S incorporated on the As sublattice (S_As) in CaGa₂As₂ in #166 was studied in HSE06, where its (1+/0) CTL above the VBM equals 0.39 eV and its (1+/0) CTL below the CBM equals 0.01 eV.